Measurements on unstrained ScCuO2 (phase not stated) find a band gap of 3.5 eV. Within hybrid DFT (HSE06), 2H-ScCuO2 (P63/mmc) (+1% uniaxial strain along [0001]) is found to have a calculated VBM–CBM gap of 3.67 eV. Ru (R-3m) was studied in DFT (r2SCAN), where its lowest q = 0 optical phonon frequency ν_opt (minus sign if imaginary) equals 130.6 1/cm.